First-principles data

RPBE gives the (010) surface of TiNbGe2 (Cmmm) (7.0 Å film) (remark: doubtful: it includes the strain energy of another functional's geometry) a surface energy of 1.0 J/m2.